DFT results

r²SCAN+rVV10 predicts that Al(111) + 14.5 S/nm² (adsorbed on the bare surface) (0.83 nm² surface cell) (remark: a rebuilt layer, which a real surface needn't reach; from a provisional projection) has a mean ICOHP of the intact back bonds to Al before the modification (surface Al bonded to 1 S of the added atoms) of -1.84 eV and a mean ICOHP of the intact back bonds to Al after the modification (surface Al bonded to 1 S of the added atoms) of -2.26 eV.